First-principles data

crystal, functional, remark, distance from the Sb atom to its nearest Se (charge 0) [Å]
isolated Sb adatom on an unsupported InSe monolayer, hybrid DFT (HSE06), "lacks dispersion, which matters here; such sites, shapes and spins missed their lab check", 4.00